| Compound | Space group | Method | CIELAB lightness | CIELAB a* (+ red, − green) | CIELAB b* | Chroma in the CIE L*a*b* colour space |
|---|---|---|---|---|---|---|
| Pd4GeSe8 | R-3m | r2SCAN meta-GGA | 80 | -3 | 7 | 7 |
| Ni6TiZn5 | P2/m | r2SCAN meta-GGA | 81 | 0.00 | 5 | 5 |